{"formula": "a-InGaZnO4 (low density, 4.75 g/cc)", "case": "O atom (bonded to 2 Ga and 1 Zn; 2.84 Å from the defect) at an O vacancy holding two H (charge +2; as one H on metal and a hydroxyl; the missing O was bonded to 2 In and 1 Ga; nearest metals Ga at 1.7 Å, In at 2.0 Å, In at 2.4 Å, Ga at 3.3 Å and Zn at 3.8 Å)", "xc": "HSE06 on r2SCAN geometries", "remark": "such values missed their lab check; a learned potential made the glass; the sign means little, as η is near 1", "¹⁷O quadrupole coupling constant (C_Q) [MHz]": -5.15}